DFT results

Task: estimate the optB88-vdW//rev-vdW-DF2 result for the elementary step CH3C(CH)CHC(CH3)CH2O* + * → CH3C(C)CHC(CH3)CH2O* + H* on Ru(0001) (remark: the same calculation in rev-vdW-DF2 missed its lab check).
Answer: ETS − EIS, with the adsorbed reactant as initial state 0.25 eV

Task: estimate the RPBE//rev-vdW-DF2 result for MoO(CH2CHCHCH2)(a) → MoO(a) + CH2CHCHCH2(a) on the molybdenum (110) surface (remark: close to its periodic image, so may depend on the cell's size).
Answer: ETS − EIS, with the adsorbed reactant as initial state 0.87 eV